Calculated properties

formula  symmetry  system  functional  volume [Å³/atom]
N<sub>2</sub>O  Pnma, No. 62  at 2 GPa  HSE06+D3  13.5
GaPd<sub>5</sub>Zr  P4/mmm, No. 123  -2% [001] uniaxial strain  HISS  15.9